Simulation summary

zircon-type HfSiO₄(110)/tetragonal FeF₂(101) by r²SCAN+rVV10 -> ideal work of separation 1.40 J m-2, shortest interfacial contact distance 1.94 Å, interfacial dipole 1.21 eV
tetragonal CoPt(001)/spinel MgSc₂S₄(100) by r²SCAN+rVV10 (remark: this method failed a lab check: work of separation) -> ideal work of separation 1.72 J m-2